formula & case & method & remark & reactant adsorption energy (negative if bound) [eV] & reaction energy from separated reactants to product [eV] \\
\hline
Cl/Si(100)-(2×1) with Cl-Si-Si-Cl dimers & etch step (*Ge)(*Si)(*SiCl)SiCl + HCl(g) → (*Ge)(*SiCl)SiCl2 + *SiH (HCl breaking the Si-Si back bond; Ge in place of one of the site's Si neighbours), A_cell = 1.18 nm² & rev-vdW-DF2//r2SCAN+rVV10 & not checked against measurements & -0.14 & 0.08 \\